| Crystal | System | Functional | Remark | Length of the new Cl-Ga bond in the product [Å] |
|---|---|---|---|---|
| GaF$_3$(01$\bar{1}$2) with a single extra GaF$_3$ formula unit | ligand transfer F* + HCl → Cl* + HF, which hands Cl to the added Ga atom (originally bonded to 6 F), in-plane supercell area: 2.01 nm2 | r2SCAN+rVV10 | a surface atom is also pulled from its site; the product has a lower form | 2.08 |